{"formula": "Si", "sg": "Fd-3m", "case": "Al on Si's site at the intrinsic stacking fault on (111), charge state 0, with its electron or hole retained, as under heavy doping", "xc": "r2SCAN (VASP)", "remark": "not checked against measurements", "segregation energy at the site closest to the fault plane (negative = bound) [eV]": -0.136}
{"formula": "the gas-phase oxidative addition RhCp + CH4 → RhH(CH3)Cp", "xc": "PW6B95-D3(BJ)//ωB97X-D3(BJ)", "remark": "the same calculation in ωB97M-V missed its lab check on activation energies; DFT didn't confirm the whole path; part of the path wasn't followed, so the barrier may be higher", "enthalpy of the transition state at 298 K relative to the separated reactants for step 2 of 2 on the triplet pathway [kJ/mol]": 32.0}
{"formula": "amorphous gallium-zinc oxide (2:1 Ga:Zn)", "case": "O atom (bonded to 3 Ga and 1 Zn; to 2 Ga and 1 Zn without the defect; 2.65 Å from the defect) at an O vacancy holding one H (charge +1; as H on metal; the missing O was bonded to 2 Ga and 1 Zn; nearest metals Ga at 1.8 Å, Zn at 2.0 Å, Ga at 2.5 Å, Zn at 3.1 Å and Ga at 3.3 Å)", "xc": "r2SCAN", "remark": "such values missed their lab check; a learned potential made the glass", "electric quadrupole coupling constant C_Q of the O-17 nucleus [MHz]": 3.04, "asymmetry ηQ of the quadrupole coupling tensor": 0.66}
{"formula": "α-cristobalite SiO2(101) with 4.9 Q3 silanols per nm²", "case": "etch step (*O)2SiF2 + H(g) → (*O)SiHF2 + *O• (H• breaking the Si-O back bond, from the Si side; once the site has reacted with 1 HF), lateral cell area of 1.63 nm²", "xc": "rev-vdW-DF2//r2SCAN+rVV10", "remark": "not checked against measurements", "reactant adsorption energy before reaction (negative means binding) [eV]": -0.07, "reaction energy referenced to the separated reactants [eV]": 1.55}
{"formula": "gas-phase dissociative ionization e⁻ + SiMe2(NHSiMe3) → SiMe2⁺ + NHSiMe3 + 2 e⁻", "xc": "PBE0-D3(BJ)//ωB97X-D3(BJ)", "remark": "not checked against measurements", "thermochemical threshold at 0 K [eV]": 11.37}
{"formula": "oxygen vacancy in Pt(111)/a-ZrO2/Pt(111) stack", "case": "at interface 1, 2.1 Å away from the last atomic plane of the electrode, bonded to 1×Pt and 3×Zr, 9.9×10¹³ cm⁻²", "xc": "r2SCAN", "remark": "one site in one model; includes a wider rearrangement of the stack; only its sign was checked against measurements", "change in the barrier to electrons at the gate electrode (positive when the effective work function goes up) [eV]": -0.28}
{"formula": "Si3N4(0001) (β phase, NH2: 6.0 nm⁻², NH: 6.0 nm⁻²)", "case": "C atom (in C4H12HfN2; bonded to 3 H and N; one of 4 alike) of the adsorbed product of the step N-H* + N-Hf(NMe2)3* → (N)2Hf(NMe2)2* + HNMe2 (earlier: Hf(NMe2)4 binds at N-H and loses NMe2 as HNMe2), surface concentration Γ = 0.67 nm⁻²", "xc": "r2SCAN+rVV10", "remark": "the product may have lower forms", "internuclear distance of the carbon-hydrogen bond [Å]": 1.10, "internuclear distance of the carbon-nitrogen bond [Å]": 1.45, "height above the topmost non-hydrogen atom of the adsorbate-free surface [Å]": 3.4}
{"formula": "amorphous 1:4:1 indium-gallium-zinc oxide", "case": "O atom (bonded to 3 Ga; 3.00 Å from the defect) at an O vacancy holding one H (charge +1; as H on metal; the missing O was bonded to 3 Ga; nearest metals Ga at 1.8 Å, Ga at 2.3 Å, Ga at 2.8 Å, Ga at 3.0 Å and Ga at 3.1 Å)", "xc": "r2SCAN", "remark": "not checked against measurements; a learned potential made the glass; without the cell's charged background, about 0.2 eV higher per unit of positive charge; with the core hole its sign may differ", "O 1s binding energy shift without final-state effects, relative to the O average in the defect-free film [eV]": 0.05, "initial-state oxygen 1s core-electron binding energy minus that of the same atom without the defect [eV]": -0.10}